First-principles data

compound & symmetry & method & remark & formation enthalpy [eV atom⁻¹] \\
\hline
CaMg₂Tl₄Al₂ & C2/m, monoclinic & MACE-MPA-0 (machine-learned potential) & - & 0.00 \\
Hf₂AlB₆ & P6/mmm, hexagonal & HSE06 & doubtful: it includes the strain energy of another functional's geometry & -0.67 \\
Rh3Co2Ru2Ti & Pmm2 & MS0 & doubtful: it includes the strain energy of another functional's geometry & -0.14 \\
Ca₄Co₄BC₃ & I4mm, tetragonal & SevenNet-0 (machine-learned potential) & - & -0.17 \\
LaTiSb₂ & P4/nmm, tetragonal & OFR2 & doubtful: it includes the strain energy of another functional's geometry & -0.88 \\
CsRb3Se12 & P1 & HSE06 & - & -0.58 \\
Co₃NiPt₄Se₁₆ & P1, triclinic & PET-OMat-S (machine-learned potential) & doubtful: it includes the strain energy of another functional's geometry & -0.33 \\
La3Pt4Zn3Cd & Cm & PET-OMAD-S (machine-learned potential) & - & -0.83 \\
Y₃IrCu₂Al₃ & P-62m, hexagonal & HSE06 & doubtful: it includes the strain energy of another functional's geometry & -0.67 \\
ordered Ga₀.₄Al₀.₆As₀.₆Sb₀.₄ & I-4m2, tetragonal & HSE06 & - & -0.40 \\
Mg3ZnTe4 & Cm & HSE06 & doubtful: it includes the strain energy of another functional's geometry & -0.92 \\
TiAu₉ & C2/m, monoclinic & SG4 & doubtful: it includes the strain energy of another functional's geometry & -0.13 \\